Crystal & Case & Functional & Remark & Result \\
\hline
gas-phase dissociation InEt2Cl⁻ → InEt2 + Cl⁻ & - & ωB97M-V//ωB97X-D3(BJ) & not checked against measurements & dissociation energy at 0 K 1.66 eV \\
isolated system of one neutral neon atom and one neutral manganese atom & spin treatment: unrestricted, state: lowest found & scalar-relativistic CCSD(T) & unlike r2SCAN's & net number of unpaired spins (0.3 Å apart) 1; net number of unpaired spins (0.45 Å apart) 1; net number of unpaired spins (0.8 Å apart) 1; net number of unpaired spins (1.3 Å apart) 5 \\
tricarbonyl(2,3-dimethylbutadiene)ruthenium adsorbed on α-cristobalite SiO2(101) with 2.4 OSiMe3 and 2.4 OH per nm² & molecularly adsorbed at 0.61 per nm² & r²SCAN+rVV10 & distant slab atoms move, so it may depend on the cell's size; one of several forms of this termination & net Bader charge on the adsorbate -0.01 e; vacuum level shift on adsorption -0.14 eV \\
H_i in a-In-Ga-Zn-O (In:Ga:Zn = 2:3:1) & average, 8 sites, each with 1 In + 1 Ga around it & HSE & a learned potential made the glass; not checked against measurements; in r2SCAN it would probably ionise first at some sites & lowest single-hop barrier (charge -1, H moves among the metals) 1.01 eV \\